First-principles data

Compound, System, Functional, Remark, Result
clean (111) facet of Rh, "reaction [C4H9S]* + MoO2Cl2 → Cl* + [C4H9S]MoO2Cl at a full inhibitor layer of butanethiol (bound by BuSH → C4H9S* + ½ H2; 7.0 per nm²), less one molecule per cell,, 0.99 nm² supercell, gas pressure 10 Pa", transition-state theory on optB88-vdW//r2SCAN+rVV10, "not checked against measurements; from a constrained structure, not a true saddle; its electronic state is in doubt; r2SCAN+rVV10's magnetism here may be an artefact; the reference layer relaxed to a lower form; the top may be a constrained point on the way into the layer; with estimated vibrations", "Arrhenius Ea of the reaction from the adsorbed state at 400 °C 1.93 eV; lg(k/s⁻¹) for the reaction starting from the adsorbed state, 400 °C -1.9; log10 of the back-reaction rate constant in s⁻¹ at 400 °C 11.9; decadic logarithm of the reaction probability per incident molecule at 400 °C -13.3"
amorphous Ta2O5 with 4.7 OH/nm² after Ru(chd)(CO)3 → Ru(chd)(CO)2* + CO, "reaction Ru(chd)(CO)2* + H2 → RuH(CO)2(chd·H)* (and then RuC8H10O2 leaves to the gas), 1.27 nm² supercell", r2SCAN+rVV10, not checked against measurements; one patch of a glass that a learned potential made; the precursor's own reaction is doubtful; the slab has a lower form, reaction energy from the separated reactants to the adsorbed products -0.48 eV; energy of the separated products relative to the separated reactants 0.68 eV; energy cost of desorbing the volatile by-product 1.16 eV
amorphous HfO2 with 6.7 OH per nm², "reaction O-H* + HfCp(OMe)3 → O-Hf(OMe)3* + CpH (HfCp(OMe)3 = (cyclopentadienyl)trimethoxohafnium) at a full inhibitor layer of (dimethylamino)trimethylsilane (bound by SiMe3(NMe2) + H* → SiC3H9* + C2H7N; 2.5 per nm²), 1.19 nm² cell, gas at 10 Pa", transition-state theory on r2SCAN+rVV10, not checked against measurements; one patch of a glass that a learned potential made; with estimated vibrations, "log10 of the net turnover frequency in s⁻¹ at 150 °C, neglecting competing reactions -20.5; log10 of the net turnover frequency in s⁻¹ at 250 °C, neglecting competing reactions -18.0; log10 of the net turnover frequency in s⁻¹ at 350 °C, neglecting competing reactions -16.2"
"Ru(0001), with a quarter layer of O in hcp hollows (2×2)", "bis(ethylcyclopentadienyl)ruthenium adsorbed on a full inhibitor layer of (dimethylamino)trimethylsilane (bound by SiMe3(NMe2) → SiC3H9* + C2H6N*; 1.1 per nm²), 1.76 nm² cell", r2SCAN+rVV10, -, closest approach of the molecule's Ru to any inhibitor H atom 3.02 angstrom; height of the precursor's Ru relative to the undisturbed layer's topmost non-H atom 1.3 angstrom; sum of the Bader net atomic charges over the adsorbed molecule 0.00 e